otherwise bare AlN(11-20), reaction NH3(g) + H* → NH2* + H2(g) (exchange with a surface group; the molecule's H atom bonds to the surface group's H atom, and the rest of the molecule stays on the surface) at a surface Al atom, A = 1.07 nm² per surface cell / RPBE//r2SCAN+rVV10 (remark: not checked against measurements; a higher saddle may lie on the way; the barrier may be largely the molecule's release from another site) / activation energy with respect to the adsorbed reactant 1.59 eV / ΔETS with reactants at infinite separation as reference 0.08 eV / reverse reaction barrier relative to the adsorbed product state 0.55 eV
amorphous Si3N4 with 4.3 F and 4.3 NH per nm², etch step (*N)3SiF + COF2(g) → (*N)2SiF2 + *N(COF) (COF2 breaking the Si-N back bond), at the Si that starts bonded to F at 1.58, N at 1.73, N at 1.77 and N at 1.80 Å, whose 1.77 Å bond breaks, 1.16 nm² cell / rev-vdW-DF2//r2SCAN+rVV10 (remark: r2SCAN+rVV10 missed its lab check on barriers; its edge-sharing tetrahedra may be unusually reactive; one patch of a glass that a learned potential made; one site of one small amorphous model; the surface is metastable, as it has a lower form) / reaction barrier measured from the adsorbed initial state 1.03 eV / saddle-point energy relative to the separated-reactant asymptote 0.55 eV / Ea,rev 1.68 eV / overall barrier height (largest energy of any state relative to any preceding state) 1.03 eV